Calculated properties

cubic Li$_{3}$NbS$_{4}$ (space group P-43m, No. 215), Ga dopant on a Li site, dopant: Ga, 4.17%
functional: HSE06@PBE
computed ε(lowest unoccupied) − ε(highest occupied): 2.107 eV